AlAgSe2 (space group P63/mmc) was studied in OFR2, where its calculated lowest direct band-gap energy E_dir equals 1.260 eV. In experiments on AlAgSe2 (chalcopyrite, I-42d), the band gap is 2.55 eV.
Within SG4, InPO4 (space group I-4) is found to have a calculated lowest direct band-gap energy E_dir of 3.888 eV.
Within mTASK, Na2RbSbO4 (space group I-42m) ((001)-plane biaxial strain: +2%) is found to have a calculated lowest direct band-gap energy E_dir of 5.149 eV.
MgRbSbI6 (space group P312) was studied in DFT (r2SCAN), where its calculated lowest direct band-gap energy E_dir equals 2.800 eV.
Ge3Si (space group P-4m2) (+1.5% uniaxial strain along [001]) was studied in mBJ, where its calculated lowest direct band-gap energy E_dir equals 1.255 eV.
Mg2SrTeO6 (space group R-3) was studied in hybrid DFT (HSE06), where its calculated lowest direct band-gap energy E_dir equals 5.327 eV.
PtBaSeO6 (space group P312) was studied in DD-r2SCANH, where its calculated lowest direct band-gap energy E_dir equals 4.699 eV.
NiSrH6 (space group R-3m) was studied in AM05, where its calculated lowest direct band-gap energy E_dir equals 2.322 eV.